Simulation summary

Compound  Space group  Case  Theory  Result
NbS₄Sn  -  freestanding sheet  CHGNet 0.3.0 (machine-learned potential)  lowest zone-center optical phonon frequency (negative if imaginary) 43.52 cm-1
MoPdSi₃W  Amm2  -  MACE-MPA-0 (machine-learned potential)  lowest zone-center optical phonon frequency (negative if imaginary) 70.36 cm-1
BrMg₂P  P3m1  -  PBE  lowest zone-center optical phonon frequency (negative if imaginary) 66.51 cm-1; ε∞ (isotropic average) 5.807; directionally averaged long-wavelength refractive index 2.410
Br₃PSc₂  P4/mmm  -  MACE-MPA-0 (machine-learned potential)  lowest zone-center optical phonon frequency (negative if imaginary) 34.12 cm-1
MgNbO₆Ta  P4̄2₁m  uniaxially strained by -2.4% along [001], zero transverse strain  r2SCAN  lowest zone-center optical phonon frequency (negative if imaginary) -52.36 cm-1; ε∞ (isotropic average) 5.005; directionally averaged long-wavelength refractive index 2.237; ne − no 0.093
GeSi₃  C2/m  P = 1 GPa  r2SCAN  lowest zone-center optical phonon frequency (negative if imaginary) 99.41 cm-1
ditantalum pentoxide  Cmmm  -  PET-OMAD-S (machine-learned potential)  lowest zone-center optical phonon frequency (negative if imaginary) 19.19 cm-1
B1 hafnium(III) nitride  -  uniaxially strained by -3% along [001], zero transverse strain  PBE  lowest zone-center optical phonon frequency (negative if imaginary) 486.7 cm-1
SeZr  P6₃/mmc  at the lattice parameters of ZrTe  r2SCAN  lowest zone-center optical phonon frequency (negative if imaginary) 109.5 cm-1
1T-stannic selenide  P3̄m1  uniaxially strained by +3% along [11̄00], zero transverse strain  PBE+D3(BJ)  lowest zone-center optical phonon frequency (negative if imaginary) 120.2 cm-1
AlAs₃GaIn  Imm2  -  PET-OMAD-S (machine-learned potential)  lowest zone-center optical phonon frequency (negative if imaginary) 53.19 cm-1
hcp scandium  P6₃/mmc  -  PET-OMat-S (machine-learned potential)  lowest zone-center optical phonon frequency (negative if imaginary) 126.2 cm-1
CuNiRu₂  Cm  -  PET-OMat-S (machine-learned potential)  lowest zone-center optical phonon frequency (negative if imaginary) 119.6 cm-1
AgBiO₂  R3̄m  (0001) plane strained biaxially by +1.5%  PBE  lowest zone-center optical phonon frequency (negative if imaginary) 18.98 cm-1; ε∞ (isotropic average) 6.389; directionally averaged long-wavelength refractive index 2.528; ne − no -0.305
Cd₂CuGaS₄  I4̄2m  (100) plane strained biaxially by -2.4%  PET-MAD-S 1.6 (machine-learned potential)  lowest zone-center optical phonon frequency (negative if imaginary) 56.24 cm-1
Ge₇Si  P3m1  -  Tersoff (force field)  lowest zone-center optical phonon frequency (negative if imaginary) 74.57 cm-1
aluminium antimonide  -  freestanding sheet  PET-MAD-S 1.6 (machine-learned potential)  lowest zone-center optical phonon frequency (negative if imaginary) 43.50 cm-1
SSeSn₂  Pmm2  under uniaxial strain of -0.5% in the [010] direction  PBE  lowest zone-center optical phonon frequency (negative if imaginary) -55.45 cm-1
Sn5Ge4Si  R3m  -  SevenNet-l3i5 (machine-learned potential)  lowest zone-center optical phonon frequency (negative if imaginary) 25.46 cm-1
ZrAlB4  Pmmm  +2% biaxial strain in the (001) plane  PET-MAD-S 1.6 (machine-learned potential)  lowest zone-center optical phonon frequency (negative if imaginary) 124.6 cm-1
O₈TiV₂W  Pm  -  MACE-MPA-0 (machine-learned potential)  lowest zone-center optical phonon frequency (negative if imaginary) -40.65 cm-1
SiO2  I4/mcm  -  PET-MAD-S 1.6+D3(BJ) (machine-learned potential)  lowest zone-center optical phonon frequency (negative if imaginary) 218.1 cm-1
copper aluminium ditelluride  P3m1  under biaxial strain of +1% in the (0001) plane, other dimensions fixed  PBEsol  lowest zone-center optical phonon frequency (negative if imaginary) 34.39 cm-1
ScAl3N4  Cm  -  PBEsol  lowest zone-center optical phonon frequency (negative if imaginary) 193.5 cm-1; ε∞ (isotropic average) 5.257; directionally averaged long-wavelength refractive index 2.293